When Hg3Be5S7Se (P3m1) (+2.4% biaxial strain in the (10-10) plane, other dimensions held) is calculated with HSE06 hybrid DFT, the calculated bandgap is 1.15 eV.
When TiO2 (I41/amd) is measured, the band gap is 3.2 eV (anatase, bulk value). When anatase (TiO₂) is calculated with GW (G₀W₀@PBE), the calculated bandgap is 3.58 eV.
Measurements on BaSnO3 (perovskite, Pm-3m) find a band gap of 3.1 eV. When BaSnO3 (R-3m) is calculated with TASK, the calculated bandgap is 3.96 eV.
We ran BLYP on Ti₅WCo₄ (P4/mmm, tetragonal) (at p = 2.5 GPa) and found that its calculated bandgap is 0.00 eV.
We ran HSE06 hybrid DFT on Ta₂TiSiC₄ (P3m1, trigonal) (P3m1 chemical order, 10% hetero-pairs) and found that its calculated bandgap is 0.00 eV.
We ran LDA (VWN) on Zr₃Fe₂Cu (Cmmm, orthorhombic) (biaxially strained by +2% in the (001) plane) and found that its calculated bandgap is 0.00 eV.
We ran revTPSS on WRu₄ (I4/m, tetragonal) (using the WAl₄ cell parameters) and found that its calculated bandgap is 0.00 eV.
When CsRbMgFeH6 (P3m1) is calculated with N12-SX, the calculated bandgap is 3.66 eV.
When CdZrN₂ (I4₁/amd, tetragonal) (+1.5% uniaxial deformation along [001]) is calculated with HSE06 hybrid DFT, the calculated bandgap is 1.46 eV.
When FeRh4AuGa2 (P4/mmm) (+1.5% biaxial strain in the (001) plane) is calculated with HSE06 hybrid DFT, the calculated bandgap is 0.00 eV.
We ran DD-r2SCANH on Ba₂SrUO₆ (R3̄, rhombohedral) and found that its calculated bandgap is 5.22 eV.
We ran M06-SX on Mg₂SnZnO₄ (P2/m, monoclinic) (at p = 4 GPa) and found that its calculated bandgap is 1.29 eV.
When AuTaBr₆ (R3̄, rhombohedral) is calculated with PBE0, the calculated bandgap is 2.33 eV.
We ran HSE06 hybrid DFT on LiYTi₂O₆ (R3, rhombohedral) and found that its calculated bandgap is 4.85 eV.
When Re₃FeCo₄ (I4/mmm, tetragonal) is calculated with DFT-LDA (remark: doubtful), the calculated bandgap is 0.00 eV.
When C₁₀F₈N₂ (P2₁/c, monoclinic) is calculated with GW (G₀W₀@r2SCAN), the calculated bandgap is 5.70 eV.
We ran GGA-PBEsol on La₂Ir (R3̄m, rhombohedral) and found that its calculated bandgap is 0.00 eV.
When Ta2Te3 (C2/m) (-1.5% uniaxial strain along [010]) is calculated with rev-vdW-DF2, the calculated bandgap is 0.00 eV.
We ran HSE06 hybrid DFT on Zn₂TlAlCl₄ (Cm, monoclinic) (using the Hg₂TlAlCl₄ cell parameters) and found that its calculated bandgap is 1.25 eV.
We ran HSE06 hybrid DFT on FeIr₈ (I4/mmm, tetragonal) and found that its calculated bandgap is 0.00 eV.
We ran r2SCAN-L on TiSn2O6 (P-31m) (on the lattice of ZrSn2O6) and found that its calculated bandgap is 2.10 eV.
We ran HSE06 hybrid DFT on AlB₂As₃ (P6₃mc, hexagonal) and found that its calculated bandgap is 0.85 eV.
We ran r2SCAN+rVV10 on PbGe₈C₇ (P3m1, trigonal) and found that its calculated bandgap is 0.00 eV.
We ran GGA-PBEsol on CdSn4Se5 (I4/m) (at 3 GPa) and found that its calculated bandgap is 0.00 eV.
When BaCuTe₂ (P4/nmm, tetragonal) (+1% biaxial strain in (001), no Poisson relaxation) is calculated with v2-sregTM, the calculated bandgap is 0.00 eV.
We ran r2SCAN+D3(BJ) on TiMo3Se5Te3 (Cm) (+1.5% biaxial strain in the (100) plane) and found that its calculated bandgap is 0.00 eV.
When SnPt₂S₃Se₃ (P3m1, trigonal) is calculated with rev-vdW-DF2, the calculated bandgap is 0.19 eV.
We ran r2SCAN meta-GGA on Ti₂MoWAg₆Al₆ (Fmmm, orthorhombic) (-2.4% uniaxial deformation along [010]) and found that its calculated bandgap is 0.00 eV.
When CH₆N₃O₄Re (P1̄, triclinic) (at p = 2 GPa) is calculated with HSE06+D3(BJ), the calculated bandgap is 4.63 eV.
Experimentally, LaPd3 (Pm-3m) has a band gap of 0 eV (a metal, no gap). We ran HSE06 hybrid DFT on LaPd₃ (P6₃/mmc, hexagonal) and found that its calculated bandgap is 0.00 eV.
When Ga3BP4 (P-4m2) (Pmm2 order) is calculated with r2SCAN meta-GGA, the calculated bandgap is 0.90 eV.
We ran PBEsol+DMFT on CoAu₃ (Pm3̄m, cubic) (using the CoPt₃ cell parameters) and found that its calculated bandgap is 0.00 eV.